{"formula": "trigonal Ga2SeS", "sg": "P3m1, #156", "case": "2D form, 3 ML", "xc": "PET-OMAD-S+D3(BJ) (machine-learned potential)", "cleavage energy [J/m2]": 0.49}
{"formula": "monoclinic GaIn2As3", "sg": "Cc, #9", "xc": "GGA-PBEsol", "volume [Å³/atom]": 26.3}
{"formula": "tetragonal Ti5Te4", "sg": "I4/m, #87", "case": "neutral native Ti interstitial (Ti_i), 27-atom cell, Te-rich growth conditions", "xc": "PET-OMat-S (machine-learned potential)", "formation energy [eV]": 2.82}
{"formula": "HfTa3C4", "sg": "R-3m", "case": "N substituting for C (next to 2 Hf and 4 Ta), under +3% of biaxial strain in the (111) plane, 1 in 16", "xc": "GGA-PBE", "density of states within about 0.4 eV of the Fermi level [states/eV per atom]": 0.323}
{"formula": "Mg2PtSi", "sg": "P63/mmc", "case": "(10-10) surface, 3.7 Å film", "xc": "LDA", "work function [eV]": 3.51}
{"formula": "hexagonal HfW2TaSe8", "sg": "P-6m2, #187", "xc": "LAK", "density of states within about 0.4 eV of the Fermi level [states/eV per atom]": 0.256}
{"formula": "galena (PbS)", "sg": "Fm-3m", "case": "(001) surface, 14.8 Å film", "xc": "LAK", "remark": "doubtful: it includes the strain energy of another functional's geometry", "surface energy [J/m2]": 0.23}
{"formula": "epsilon-dititanium nitride", "sg": "P42/mnm, #136", "case": "neutral Ti vacancy (V_Ti), 24 atoms per supercell", "xc": "TPSS", "density of states within about 0.4 eV of the Fermi level [states/eV per atom]": 0.616}